DFT results

cubic Ga1 Mn1 Ru1 Zn1 (F-43m), moments aligned ↑↑↓↓
functional: BEEF-vdW
magnetic moment per atom: 0.0 μB/atom

MgCdGe2As4 (P1)
functional: optB88-vdW
theoretical band gap Eg: 0.2 eV